DFT results

compound	symmetry	case	method	result
Ti3Ta2WO14	P21/m	element: H	r2SCAN+rVV10	average binding energy of interstitial H 0.24 eV; volume increase of the H-filled structure relative to the unfilled host 4.1 %; inserted H per f.u. 0.5
(1 1 0)-oriented ordered CsGa0.5Al0.5Te2 surface	I-42m	-	r2SCAN+rVV10	ionization energy (IE) calculated with a semilocal XC functional 3.06 eV; electron affinity (semilocal DFT) 1.41 eV
Ca2CuAlO3S	P4/nmm	-	hybrid DFT (HSE06)	calculated Eg (direct) 3.24 eV
In3W4Se11	P321	carriers: holes	HSE06 with spin-orbit coupling where it matters, at 300 K	HSE06 hole DOS mass 1.26 mₑ